Computed values

Within r²SCAN, lithium bismuthate in Pccn is found to have a single-crystal elastic constant C44 of 42.6 GPa, a single-crystal elastic constant C55 of 41.5 GPa and a single-crystal elastic constant C66 of 92.2 GPa.